Computed values

According to DFT (r2SCAN), Ni2FeAl in Fm-3m has a G of 41.6 GPa and a modulus of elasticity of 116 GPa.